Calculated properties

## Mg2AlNO2 (Cmc21, #36)
MS1 results
remark: doubtful
directionally averaged hole effective mass (harmonic mean): 4.740 mₑ

## hexagonal beryllium nitride
r2SCAN results
wavenumber of the lowest-lying optical phonon at the Brillouin zone centre (negative if imaginary): 248.4 cm⁻¹